DFT results

AlN(10-10) passivated with one NH2 group per top-layer Al and one H atom per top-layer N, reaction N-H* + SiH2(NEt2)2 → N-SiH2(NEt2)* + HNEt2 (first ligand exchange), 0.93 nm² cell
functional: HSE06-D3(BJ)//r2SCAN+rVV10
remark: not checked against measurements
pre-reaction adsorption energy (negative = energetically favorable): -0.88 eV
E_rxn (non-interacting reactants to non-interacting products): -0.40 eV
energy of the separated products relative to the separated reactants for the best site identified: -0.61 eV
ΔE_rxn from separated reactants to products still adsorbed on the surface: -0.96 eV
desorption energy of the gaseous byproduct: 0.56 eV